rhombohedral BiPd$_{4}$Mg$_{3}$ (R$\bar{3}$m)
functional: r2SCAN
modulus of rigidity: 31.5 GPa
E-modulus: 85.8 GPa
Poisson ratio: 0.36
ρ$_{calc}$: 8.62 g/cm3
bulk modulus of elasticity: 102 GPa
universal elastic anisotropy index: 1.8

orthorhombic Co$_{6}$FeTi$_{5}$ (Immm)
functional: r2SCAN
elastic constant C$_{44}$: 101 GPa
elastic constant C$_{55}$: 86.9 GPa
elastic constant C$_{66}$: 102 GPa